DFT results

## Fe12GaSi3 (R-3m)
DFT (r2SCAN) results
magnetic moment: 1.71 μB per atom

## Sc3GeN2 (P6_3/mmc), aluminum interstitial
DFT (r2SCAN) results
remark: with the framework broken
binding energy of one added Al atom: -1.56 eV